| compound | space group | functional | critical temperature for antiferromagnetic order [K] | mean-field ordering temperature [K] | bandwidth of the spin-wave dispersion [meV] | fastest spin-wave speed [km/s] | lowest magnon propagation speed [km/s] |
|---|---|---|---|---|---|---|---|
| BaYCu2O5 | P4/mmm | r²SCAN | 214 | 413 | 381 | 55 | 37 |